Simulation summary

| Formula | Symmetry | System | Method | Remark | Conduction band minimum below the vacuum level [eV] |
|---|---|---|---|---|---|
| Ga3As2Sb(010) | Imm2 | film thickness 18.6 Å | HSE06@PBE | - | 3.7 |
| SnSSe | Cm | two-dimensional (2D) nanosheet, layer count 2 | PBE+D3(BJ) | doubtful | 5.2 |